First-principles data

Crystal, Case, Theory, Remark, Result
bare Cu(111) slab, "tetrakis(dimethylamido)hafnium adsorbed on a full inhibitor layer of 1,3-dimethylimidazol-2-ylidene (bound by IMe → C5H7N2* + ½ H2; 3.4 per nm²), less one molecule per cell,, lateral cell area: 1.48 nm²", optB88-vdW//r2SCAN+rVV10, not checked against measurements, E_ads of the molecule (negative = bound) -1.21 eV
[In(C7H5O3)(OH)(H2O)4]⁺(aq), "octahedral, singlet, ligand bound by 1 carboxyl O, protonated at phenolic O; ligand, in any protonation state: salicylate", B3LYP-D4/C-PCM with no outer waters, -, d(O–H) of the most positively charged hydrogen 0.973 Å; zero-point energy (ZPE) 575.8 kJ mol⁻¹; coordination number of indium 6